## GaGe2Bi (space group I-42d)
PET-OMat-S (machine-learned potential) results
remark: metallic, and in good metals electrons carry most of the heat; the lattice part leaves out scattering by electrons, so may be too high
lowest optical phonon at the zone centre (negative if imaginary): 47.49 cm⁻¹
mean lattice thermal conductivity at 300 K: 7.237 W/(m K)
lattice thermal conductivity across the c axis at 300 K: 7.286 W/(m K)
lattice thermal conductivity along the c axis at 300 K: 7.139 W/(m K)
mean lattice thermal conductivity at 300 K with a single isotope of each element: 7.327 W/(m K)

## CsKH2I4 (space group I422), at 2 GPa
r2SCAN results
lowest optical phonon at the zone centre (negative if imaginary): 17.07 cm⁻¹

## 3R-NbS2, +2.25% shear strain between [11-20] and [1-100]
rVV10 results
lowest optical phonon at the zone centre (negative if imaginary): 201.2 cm⁻¹

## TaRuNiZn (space group F-43m)
SevenNet-l3i5 (machine-learned potential) results
lowest optical phonon at the zone centre (negative if imaginary): 120.3 cm⁻¹

## WCuNi2 (space group I-4m2), on the lattice of WPtNi2
r2SCAN results
lowest optical phonon at the zone centre (negative if imaginary): 143.7 cm⁻¹

## Sr2ScO3H (space group I4mm), on the lattice of Sr2AlO3H
PBEsol results
lowest optical phonon at the zone centre (negative if imaginary): 125.1 cm⁻¹
mean electronic relative permittivity: 4.314
long-wavelength refractive index (mean over directions): 2.077
birefringence (extraordinary less ordinary index): -0.037

## CsK3H4 (space group I4/mmm)
r2SCAN results
lowest optical phonon at the zone centre (negative if imaginary): 54.97 cm⁻¹
mean electronic relative permittivity: 2.672
long-wavelength refractive index (mean over directions): 1.635
birefringence (extraordinary less ordinary index): -0.008

## Sr6AuN (space group C2/m)
PET-MAD-S 1.6 (machine-learned potential) results
lowest optical phonon at the zone centre (negative if imaginary): 48.49 cm⁻¹